Calculated properties

Ru2FeSn (Fm-3m), neutral Fe-on-Ru antisite, 32-atom cell / GGA-PBEsol / density of states within about 0.4 eV of the Fermi energy: 0.731 states/eV per atom / spin polarization ratio near the Fermi energy: 17.52 % / net magnetic moment of the simulation cell (spin only): 33.64 μB / maximum spin magnetic moment on a single atom: 3.025 μB
NbSi2C3 (I-4m2), neutral Cu interstitial defect, 30-atom supercell / GGA-PBEsol / density of states within about 0.4 eV of the Fermi energy: 0.382 states/eV per atom
Hf4Zr2C5N (Cm) / PET-OMat-S (machine-learned potential) / ΔHf: -1.16 eV atom⁻¹
β-MoSi2 (P6222), (0001) surface, 10.9 Å film / LDA / WF: 4.50 eV; vs measured: MoSi2 (I4/mmm): work function = 4.5 eV (approximate mid-value of reported values)
CrAlB3(010) surface (Cm), d_slab = 8.8 Å / GGA-PBE (remark: doubtful: it includes the strain energy of another functional's geometry) / surface energy σ: 2.41 J/m2
In5GaAs5Sb (P3m1), neutral Ga antisite on the In site (site 5 of 5), 48-atom supercell, referenced to the pure elements / PBE+D3(BJ) (remark: doubtful: it includes the strain energy of another functional's geometry) / formation enthalpy: -0.16 eV
2H-tantalum disulfide, free-standing 2D crystal, thickness of 4 layers / WC / density of states within about 0.2 eV of the Fermi energy: 0.748 states/eV per atom
CdZnSe2(010) surface (Pmc2_1), d_slab = 14.4 Å / HSE06@PBE / valence band maximum below the vacuum level: 6.17 eV
Sc7InN8 (C2/m), neutral Sc vacancy (site 4 of 4), 32-atom cell / GGA-PBE / average outward displacement of the defect's nearest neighbors: 0.139 Å / maximum host-atom displacement: 0.145 Å
Y6ScGaN8 (C2/m), O substitutional on N (site 3 of 4), 12.5% O substitution / GGA-PBEsol / calculated largest spacing between adjacent energy levels near the Fermi level: 0.564 eV / calculated energy gap between occupied and unoccupied states: 0.000 eV
potassium phosphide(0001) surface (P6_3/mmc), d_slab = 15.2 Å / PBE+D3 (remark: doubtful: it includes the strain energy of another functional's geometry) / surface energy σ: 0.32 J/m2
beta-GaS (P63/mmc), sheet, 2 layers / PBE0@PBE / E_vac − E_CBM: 3.32 eV
KAlF4 (I-4m2), (100) surface, 14.6 Å film / r²SCAN+rVV10 / valence band maximum below the vacuum level: 9.41 eV
Cd3Hg2Se2Te3 (Cm), Ag substituting for Hg (next to 4 Te), 1 in 6 / r²SCAN / unit cell dimension a: 7.809 Å / b-axis length: 4.516 Å / lattice parameter c: 18.64 Å / average distance from the impurity site to the 4 nearest atoms: 2.738 Å / relative change in mean atomic volume: -1.052 %
InAlGa2P4 (Cm) / r²SCAN / calculated energy gap: 1.57 eV
Ag2Cu3Cl4Br (R3m) / LDA (remark: doubtful: it includes the strain energy of another functional's geometry) / ΔHf: -0.47 eV atom⁻¹